Simulation summary

We ran CHGNet 0.3.0+D3(BJ) (machine-learned potential) on cubic barium zirconate ((001) biaxial strain, ε = -2.25%) and found that its strain energy per atom is 16.35 meV atom⁻¹ and its mean biaxial stress (tension positive) is -8.039 GPa.
We ran GGA-PBEsol on CuInB2C2 in P-3m1 and found that its DOS within ~0.2 eV of E$_{F}$ is 0.184 states/eV per atom.
When Mg5S2Se3 in I-4m2 is calculated with GGA-PBE, the m$_{e}$* is 0.22 m0.
We ran r2SCAN+rVV10 on SbPbS$_{2}$ in #194 and found that its DOS within ~0.2 eV of E$_{F}$ is 0.301 states/eV per atom.